At the r²SCAN level, a Zn atom (bonded to 5 O; 3.06 Å from the defect) at an O vacancy holding one H (charge +1; as H on metal; the missing O was bonded to 2 Ga and 2 Zn; nearest metals Ga at 1.8 Å, Ga at 2.3 Å, Zn at 2.3 Å, Zn at 2.5 Å and Zn at 3.2 Å) in amorphous 1:3:6 indium-gallium-zinc oxide (remark: such values missed their lab check; a learned potential made the glass) shows a quadrupole coupling C_Q of ⁶⁷Zn of 21.7 MHz and a field-gradient asymmetry η of 0.38.
At the r2SCAN on r2SCAN+rVV10 geometries level, a surface N atom (bonded to 5 Ti, and to Zr of the adsorbate; 0.1 Å above the adsorbate-free surface's top heavy atom) beside intact adsorbed ZrCl4 on bare, unpassivated (100) TiN (adsorption density 0.86 nm⁻²) shows a Bader charge of N (ground state) of -1.87 e and a Bader charge of N (with the core hole, counting its charge) of -1.56 e.
At the HSE level, O-deficient site (V_O) with 2 H added, close to the a-HfO$_2$/a-InGaZn$_4$O$_7$ interface (1.8 Å into the a-InGaZn$_4$O$_7$ from interface 1) (remark: one site in one model; not checked against measurements) shows a binding energy (positive if bound) relative to 2 free H atoms (charge 0 before and after) of 4.59 eV.
According to r2SCAN ΔSCF, interstitial Mo in alpha-Al2O3 (R-3c) (charge 0, atom: Al with 6 O at 1.83 to 2.17 Å and 1 Mo at 2.22 Å, 2.2 Å from the defect) (remark: such values missed their lab check, which had only other elements) has a core-level Al 2p binding-energy shift (relative to the perfect crystal) of -1.01 eV, an initial-state part of the Al 2p shift (relative to the perfect crystal) of -0.31 eV and a final-state (screening) part of the Al 2p shift (relative to the perfect crystal) of -0.70 eV.
At the HSE06 (relaxed in HSE06) level, N-doped amorphous In-Zn-O (one N_O, In:Zn = 5:1) (3-fold O site, pre-defect distances 1.86/1.98 Å to Zn and 2.04 Å to In) (remark: a learned potential made the glass; not checked against measurements, and a related check on crystals missed; one site in one model) shows a reaction energy of filling the O vacancy (negative if favourable) (from ½N2, charge 0 when empty and -1 when filled, Fermi level at the conduction band minimum) of 2.70 eV and a reaction energy of filling the O vacancy (negative if favourable) (from ½N2, charge +2 when empty and -1 when filled, Fermi level at the conduction band minimum) of 2.02 eV.
At the r2SCAN with a full core hole level, an O atom (neighbours Zn at 1.93 Å (which has 4 O), Zn at 1.93 Å (4 O), Zn at 2.05 Å (4 O), In at 2.12 Å (6 O)) in amorphous In-Zn-O with In:Zn = 1:3 (defect-free quenched configuration #4, spectral broadening 1 eV, measured ZnO peak used as the energy calibration standard) (remark: not checked against measurements; a learned potential made the glass) shows a peak cross-section of the O K-edge absorption (1st of 3 peaks) of 0.95 Mb, a peak cross-section of the O K-edge absorption (2nd of 3 peaks) of 0.88 Mb and a peak cross-section of the O K-edge absorption (3rd of 3 peaks) of 0.47 Mb.
At the r²SCAN level, interstitial N in CaF2 (Fm-3m) shows a Bader charge of the N atom (defect charge +2) of 0.58 e, a Bader charge of the N atom (defect charge +1) of 0.25 e, a Bader charge of the N atom (defect charge 0) of -0.39 e, a Bader charge of the N atom (defect charge -1) of -0.77 e and a Bader charge of the N atom (defect charge -2) of -1.40 e.
At the GGA-PBEsol level, Y/Nb-substituted SrTiO$_3$ in the perovskite structure (1 Ti-site Y and 1 Ti-site Nb per 8 f.u.) (minimum-energy configuration among those sampled, fully optimized, P1 symmetry, a ≤ b ≤ c in pseudocubic notation) (remark: not checked against measurements) shows a lattice constant a of 3.955 Å, a lattice constant b of 3.960 Å, a lattice constant c of 3.961 Å, a volume per formula unit of 62.04 Å³, a mean bond angle at the anions that join octahedra of 162.7 degrees and a largest deviation of a cell angle from 90° of 0.1 degrees.
According to r2SCAN+rVV10, N2O adsorbed on bare rutile TiO2(110) (coverage 0.87 per nm², intact) has a shortest bond from adsorbate O to surface Ti of 2.43 Å, a largest change in N-O bond length on adsorption of 0.009 Å and a largest change in N-N bond length on adsorption of -0.006 Å.
According to GGA-PBEsol, a Σ13 symmetric tilt grain boundary with boundary plane (431) and tilt axis [$\bar{1}$11] in CsCl-type RuAl (remark: not checked against measurements) has a work of separation of 3.93 J/m².
At the ωB97M-V/C-PCM//B3LYP-D4 level, the aqueous cleavage of the Si-O bond of SiH(OH)2-OSiH3 (a cluster model of hydrogen silsesquioxane) by water (helped by H3PO4) (3 added explicit waters, c(etchant) = 1 mol/L, along the associative path) (remark: this method missed its lab check; the change with temperature is unreliable) shows a log10 of the Eyring rate per bond in s⁻¹ (80 °C, 1 mol/L of etchant) of -1.4 and a log10 of the Eyring rate per bond in s⁻¹ (160 °C, 1 mol/L of etchant) of -0.8.
According to HSE, a C–vacancy defect pair ($\mathrm{C_{O}}$–$\mathrm{V_{O}}$) in monoclinic hafnium(IV) oxide (charge -1, spin 1/2, on the O site with 4 Hf at a mean 2.20 Å and the O site with 3 Hf at a mean 2.08 Å, about C1 symmetry, nucleus: O with 3 Hf at 2.05 to 2.14 Å, 3.61 Å from the atom with the most spin) has a principal ¹⁷O hyperfine value (smallest in size) of -8.11 MHz, a principal ¹⁷O hyperfine value (middle in size) of -8.26 MHz, a principal ¹⁷O hyperfine value (largest in size) of -16.3 MHz and a core-polarization part of the isotropic ¹⁷O hyperfine coupling of 1.93 MHz.